Calculated properties

formula; symmetry; system; theory; remark; result
electron-impact dissociative attachment of LaBr2 gas forming LaBr and Br⁻; -; -; CCSD(T)//ωB97X-D3(BJ); "not checked against measurements; a ground state's spin is unsure"; thermochemical threshold energy at 0 K 1.22 eV
the gas-phase reaction Si(CH3)3(NHSi(CH3)3) + Si(OH)(CH3)(OSiH3)2 → Si(CH3)(OSiH3)2(OSi(CH3)3) + Si(CH3)3(NH2); -; "second reactant: a molecular model of a silanol beside a methyl; surface modeled: a low-k organosilicate"; transition-state theory with Eckart tunneling on ωB97M-V//ωB97X-D3(BJ); not checked against measurements; "log10 of the reaction probability per collision (100 °C, high-pressure limit) -17.4; log10 of the reaction probability per collision (200 °C, high-pressure limit) -15.6; log10 of the reaction probability per collision (300 °C, high-pressure limit) -14.5; log10 of the reaction probability per collision (400 °C, high-pressure limit) -13.7"
Hf0.5Zr0.5O2 (polar orthorhombic, No. 29) doped with Al and Ta on 6.25% and 6.25% of the cation sites respectively; -; cell and ions relaxed to zero stress, single Hf14Zr14Al2Ta2O64 SQS cell, single-domain state, 1 along the long axis, 3 along P measured from the fluorite phase; HSE06; not checked against measurements; "piezoelectric constant d33 -2.3 pm/V; piezoelectric constant d31 -9.7 pm/V; piezoelectric constant d32 -1.3 pm/V; piezoelectric constant d15 -8.8 pm/V; piezoelectric constant d24 7.5 pm/V; piezoelectric constant d33,f of a clamped film (along c) -4.43 pm/V"
diffusion of the Sc vacancy along the Σ11 (113)[1-10] symmetric tilt grain boundary in L12 Al3Sc; -; -; PBEsol; not checked against measurements; "migration barrier (along [1-10]) 2.66 eV; migration barrier (along [33-2]) 4.46 eV; migration barrier in the easiest direction minus the bulk's -0.86 eV; migration barrier in the easiest direction minus the bulk's, plus the segregation energy -1.42 eV"
amorphous In-Ga-Zn oxide (In:Ga:Zn = 1:4:1); -; "Ga atom (neighbours O at 1.84, 1.85, 1.98 and 2.28 Å; H at 1.60 Å; nearest metal Ga at 3.03 Å; 1.6 Å from the defect) at an O vacancy holding one H (charge +1; as H on metal; the missing O was bonded to 3 Ga; nearest metals Ga at 1.8 Å, Ga at 2.0 Å, Ga at 2.2 Å, Ga at 3.1 Å and Zn at 3.1 Å)"; HSE06 on r2SCAN geometries; "such values missed their lab check; a learned potential made the glass"; "quadrupole coupling C_Q of ⁷¹Ga -22.1 MHz; field-gradient asymmetry η 0.84"
hcp Ti (11-21)[1-100] symmetric tilt grain boundary containing Cd; -; 0.74 nm² per solute atom; r²SCAN; "not checked against measurements; the host has moments that may be an artifact"; free-surface segregation energy from a substitutional site in bulk Ti (negative if bound) (solute left where the cleavage finds it) -1.15 eV
Ru (0001), bare; -; AlCl3 adsorbed, supercell area 1.01 nm², p_gas = 10 Pa; transition-state theory on rev-vdW-DF2//r2SCAN+rVV10; this method missed its lab check on desorption; log10 of the equilibrium fractional coverage by the intact molecule, ignoring reactions (250 °C) 0.0
aluminum (Al); No. 225; substitutional Cu on the Al site at the (111) intrinsic stacking fault; r2SCAN (VASP); this method missed its lab check; change in the fault energy per 1% of sites (estimated for a dilute random solution) 3.5 mJ/m²
(100)-oriented Si0.5Ge0.5 (2×1 surface reconstruction, termination of 1 Cl/dimer atom); -; recoil ejection of GeCl from the surface, kick along the outward normal to the group GeCl as a whole, which has 1 Ge-Ge and 2 Ge-Si bonds to the surface and whose Ge lies 2.07 Å below the highest atom, 1.22 nm² cell at 0 K, one trajectory after a recoil of 7.664 eV; r2SCAN molecular dynamics; -; "kinetic energy of the GeCl along the normal (at 156.27 fs) 1.15 eV; kinetic energy of the GeCl along the normal (at 192.04 fs) 0.91 eV"
bare (111)-oriented copper surface; -; "F atom (bonded to Mo, and to Cu of the surface; one of 3 alike) of intact adsorbed MoF6, at a coverage of 1.14/nm²"; RPBE ΔSCF on r2SCAN+rVV10 geometries; not checked against measurements; core-level F 1s binding-energy shift (relative to F bonded to Mo in gaseous MoF6, after adding the adsorbate-free surface's work function) -4.62 eV
EtCpH adsorbed on Co/Si-terminated CoSi2(110); -; EtCpH: 1-ethylcyclopentadiene; rev-vdW-DF2; this method missed its lab check on binding energies; "harmonic free energy of adsorption at 10 Pa (200 °C) -0.06 eV; harmonic free energy of adsorption at 10 Pa (300 °C) 0.26 eV; harmonic free energy of adsorption at 10 Pa (400 °C) 0.59 eV"
free-standing (0001) film of 4 cation layers cut from hexagonal (P-3m1) La2O3; -; orientation given in the axes of a 3.9 × 3.9 × 6.1 Å cell, both faces clean; r2SCAN on r2SCAN+rVV10 geometries; not checked against measurements; "surface energy (mean of both faces) 0.8 J/m²; energy relative to the bulk hexagonal (P-3m1) phase 329.9 meV per cation; magnitude of the difference between its faces' vacuum levels 0.00 eV"
polar o-phase (Pca21) HfO2 (101) film with 8 layers of metal ions and vacuum on both sides; -; clean slab at -3% equibiaxial strain, polar axis along [001], surfaces named for the initial (as-cut) polarization direction; r2SCAN+rVV10; "not checked against measurements; the film left that phase as it relaxed, and what it became depends on the search"; "mean bond length of O bound to 2 cations (at the polarization's negative face) 2.03 Å; mean Bader charge of O bound to 2 cations (at the polarization's negative face) -1.27 e; mean bond length of O bound to 3 cations (at the polarization's negative face) 2.14 Å; mean Bader charge of O bound to 3 cations (at the polarization's negative face) -1.31 e"
CCC* dissociation into C2* and C* on the Si-terminated Mo3Si(110) surface; -; -; r2SCAN+rVV10//rev-vdW-DF2; not checked against measurements; reaction energy (each species adsorbed separately) 0.35 eV
rhodium (Rh); No. 225; P_Rh defect; LAK + defect scattering theory; -; residual resistivity in the dilute limit 3.75 μΩ cm per at.%
isolated neutral Ne–Rh atom pair; -; lowest electronic state found, head-on collision, vs. center-of-mass energy; scalar-relativistic PBE0; not checked against measurements; "distance of closest approach (at 1 eV) 2.019 Å; distance of closest approach (at 3 eV) 1.709 Å; distance of closest approach (at 10 eV) 1.430 Å; distance of closest approach (at 30 eV) 1.190 Å; distance of closest approach (at 100 eV) 0.921 Å; distance of closest approach (at 300 eV) 0.688 Å"
YNiP (yttrium nickel phosphide); No. 194; after r2SCAN structural relaxation; r2SCAN+SOC; -; "ballistic conductance per area (across the (0001) plane) 0.364 ×10¹⁵ S/m²; ballistic conductance per area (across the (10-10) plane) 0.487 ×10¹⁵ S/m²; ballistic conductance per area (across the (11-20) plane) 0.484 ×10¹⁵ S/m²; ballistic conductance per area (across the (10-11) plane) 0.483 ×10¹⁵ S/m²"
non-crystalline SiO2 with free OH at an areal density of 1.4 nm⁻²; -; etch step (*O)3Si(OH) + HF(g) → (*O)3SiF + H2O(g) (HF replacing OH), initial d(Si-O) = 1.62, 1.63, 1.65, 1.66 Å at the reacting Si, 1.62 Å bond broken, cell area 1.45 nm²; transition-state theory on HSE06-D3(BJ)//r2SCAN+rVV10 with a CCSD(T) cluster correction; "r2SCAN+rVV10 missed its lab check on barriers; one patch of a glass that a learned potential made; one site of one small amorphous model; the surface is metastable, as it has a lower form"; "log10 of the rate of crossing the barrier in s⁻¹ (from the gas at 1 Torr, per free site, 25 °C) -10.4; log10 of the rate of crossing the barrier in s⁻¹ (from the gas at 1 Torr, per free site, 250 °C) -4.9; log10 of the rate of crossing the barrier in s⁻¹ (from the gas at 1 Torr, per free site, 600 °C) -2.0; log10 of the rate constant of crossing the barrier in s⁻¹ (from the adsorbed state, 25 °C) -6.7; log10 of the rate constant of crossing the barrier in s⁻¹ (from the adsorbed state, 250 °C) 1.2; log10 of the rate constant of crossing the barrier in s⁻¹ (from the adsorbed state, 600 °C) 5.3"
•N≡Ga3 center near the Si3N4 interface with polar GaN surfaces; -; 0.8 Å into the GaN from interface 2, the N face, (000-1), of GaN against Si3N4, total charge 0, reaction: N• + H2 → N-H + H; LC-ωPBE + transition-state theory with a kT/h prefactor; "one path at one site in one model; the released atom ends up bonded, not free; the reactants have a lower arrangement; not checked against measurements"; "log10 of the zero-point-corrected forward rate per second (at 125 °C) 9.5; log10 of the zero-point-corrected forward rate per second (at 400 °C) 11.1"
non-crystalline In–Ga–Zn oxide with [In]:[Ga]:[Zn] = 1:3:2; -; "O atom (bonded to 2 Ga and 1 Zn; 3.11 Å from the defect) at an O vacancy (charge 0; the missing O was bonded to 3 Ga; nearest metals Ga at 1.4 Å, Ga at 1.6 Å, Ga at 3.3 Å, Zn at 3.3 Å and Zn at 3.3 Å)"; r²SCAN; "not checked against measurements; a learned potential made the glass; with the core hole its sign may differ"; "initial-state O 1s binding-energy shift (relative to its element's mean in the defect-free film) -0.13 eV; initial-state O 1s binding-energy shift (relative to the same atom without the defect) 0.01 eV"
Al3Zr; I4/mmm; off-center F on Al's site, the 4d Al site, D023 structure; r²SCAN; -; "relaxation volume (200-site supercell) 5.2 Å³; distance from the defect atom to the nearest Al atom 1.80 Å; displacement of the F defect atom from the center of its site 1.29 Å; Bader charge of the F defect atom -0.98 e"
bare Ge(001)-2×1 surface; -; reaction Ga (adatom) + Ge (top layer) → Ga (top layer) + Ge (adatom) (incorporation of an adatom), surface supercell of 2.56 nm²; RPBE//r2SCAN+rVV10; not checked against measurements; incorporation energy (negative if favourable) 0.09 eV
reaction Ni(iPr-dad)2* → Ni(CH3CH(CH3)NCHCNCH(CH3)CH3)(iPr-dad)* + H* on Si-terminated NiSi2(111); -; iPr-dad: 1,4-diisopropyl-1,4-diazabutadiene; r2SCAN+rVV10//rev-vdW-DF2; the same calculation in rev-vdW-DF2 missed its lab check; "activation barrier from the adsorbed reactant 1.27 eV; energy of the transition state relative to the gas-phase reactant -0.12 eV"
the aqueous oxidation of the Ge-Si bond of Ge(GeH3)2(OH)-SiH3 (a cluster model of SiGe) by HO2⁻; -; 3 further explicit waters, etchant at 1 mol/L, multistep oxidation; PBE0-D3(BJ)/SMD//B3LYP-D4; "this method missed its lab check; the change with temperature is unreliable; a lower path may exist; ωB97M-V's barriers for Ge and SiGe are far above those from measured etch rates"; log10 of the Eyring rate per bond in s⁻¹ (80 °C, 1 mol/L of etchant) 7.1
bare W(110); -; "methoxo(methyl)bis(methylcyclopentadienyl)hafnium adsorbed on a full inhibitor layer of acetic acid (bound by AcOH → C2H3O2* + ½ H2; 7.4 per nm²), 1.48 nm² cell"; transition-state theory on optB88-vdW//r2SCAN+rVV10; "not checked against measurements; its electronic state is in doubt; with estimated vibrations"; "log10 of the rate constant of molecular desorption in s⁻¹ (150 °C) 10.5; log10 of the rate constant of molecular desorption in s⁻¹ (250 °C) 12.1"
isolated neutral Ge–Tl atom pair; -; lowest electronic state found, unrestricted calculation; scalar-relativistic Hartree-Fock; unlike r2SCAN's; net number of unpaired spins (0.35 Å apart) 3
H2O adsorbed on Si-terminated C54-TiSi2(111); -; -; rev-vdW-DF2; -; "zero-point energy change on adsorption 0.07 eV; net Bader charge on the adsorbate -0.02 e; work function change on adsorption (one adsorbate per 1.36 nm²) -0.34 eV; highest harmonic wavenumber of the adsorbate 3652 cm-1"
SiHCl3 adsorbed on F-terminated Si(100)-(2×1) with one F per dimer atom; -; coverage 0.85 per nm², reacted: split into SiHFCl2 (with F from the surface, unbound) and Cl (on Si), 1 Si-Cl bond opened; ωB97M-V//r2SCAN+rVV10; "not checked against measurements; other products may be lower"; reactive adsorption energy from the gas (negative if exothermic) -0.75 eV
gas-phase oxidative addition NbCp(CO)3 + Si2H6 → Nb(SiH3)2Cp(CO)3; -; -; transition-state theory with Eckart tunneling on PW6B95-D3(BJ)//ωB97X-D3(BJ); "the same calculation in ωB97M-V missed its lab check on rates; overstated, as the saddle lies below the reactants; may be far slower at low pressure"; "log10 of the rate constant in cm³ molecule⁻¹ s⁻¹ (100 °C, high-pressure limit) -11.1; log10 of the rate constant in cm³ molecule⁻¹ s⁻¹ (200 °C, high-pressure limit) -12.0; log10 of the rate constant in cm³ molecule⁻¹ s⁻¹ (300 °C, high-pressure limit) -12.5; log10 of the rate constant in cm³ molecule⁻¹ s⁻¹ (400 °C, high-pressure limit) -12.9"
gaseous FeF(CO)2; -; name: dicarbonylfluoroiron; PBE0-D3(BJ)//ωB97X-D3(BJ); a ground state's spin is unsure; electronic energy of the doublet relative to the quartet 0.27 eV
InGaZnO4; P2/m; Sn on Ga's site next to a vacancy of O, with its cations ordered, on the O site with 1 Ga + 3 In neighbours at a mean 2.15 Å, net spin 0 μB at charge +3 and 1 μB at charge +2, in a metastable form at charge +2; r²SCAN; "one charge is never the lowest (negative U); the pair isn't bound at some charges; one vibration describes it poorly; from an extrapolated curve; such values missed their lab check"; Huang Rhys factor (charge +2, from the geometry of charge +3) 47
aqueous conversion of [Ru(C6H6NO6)(H2O)2] (octahedral, doublet, ligand bound by 1 amine N and 3 carboxyl O) to [Ru(C6H7NO6)(OH)(H2O)2] (octahedral, doublet, ligand bound by 1 amine N and 2 carboxyl O, protonated at carboxyl O); -; "balanced by liquid water; ligand, in any protonation state: nitrilotriacetate"; LC-ωPBE-D3(BJ)/SMD//B3LYP-D4 with no outer waters; not checked against measurements; standard Gibbs energy change at 25 °C 27.6 kJ/mol